First-principles data

crystal  symmetry  method  volume [Å³/atom]
BiCuOSe  P4/nmm  vdW-DF2  19.8